Calculations on orthorhombic In2STe2 in Imm2, #44 with r2SCAN+D4 yield a volume of 33 Å³ per atom.
With DFT-PBEsol, we obtain for hexagonal Zr2TiNbN4 in P-6m2, #187 a volume of 11 Å³ per atom.
With PET-OMAD-S (machine-learned potential), we obtain for monoclinic BeCdPb2As4 in C2, #5 a volume of 26 Å³ per atom.
Calculations on orthorhombic ordered Cd0.2Hg0.8Te in Imm2, #44 with DFT (r2SCAN) yield a volume of 35 Å³ per atom.
With DFT (r2SCAN), we obtain for orthorhombic Ga5As3Se3 in Pmm2, #25 a volume of 24 Å³ per atom.
Calculations on monoclinic Pb2SnSe3 in C2/m, #12 with DFT (r2SCAN) yield a volume of 29 Å³ per atom.
Calculations on Nb12Mo3W in I4/mmm with SOGGA yield a volume of 17 Å³ per atom.
With DFT (r2SCAN), we obtain for tetragonal RhPdGa in I4mm, #107 a volume of 14 Å³ per atom.
With hybrid DFT (HSE06), we obtain for cubic YMo4Cu3O12 in Im-3, #204 a volume of 11 Å³ per atom.
With DFT (r2SCAN), we obtain for orthorhombic ordered Cd2Zr0.5Ti0.5O4 in P2221, #17 a volume of 14 Å³ per atom.
Calculations on rhombohedral Ir2Ni3 in R-3m, #166 with DFT (r2SCAN) yield a volume of 12 Å³ per atom.
With DFT-PBEsol, we obtain for triclinic Hf2ZrSe4 in P1, #1 a volume of 21 Å³ per atom.